- tetragonal MnGa (space group I41/amd, No. 141): r²SCAN energy of the lowest non-ferromagnetic order relative to the ferromagnetic state 47 meV per magnetic atom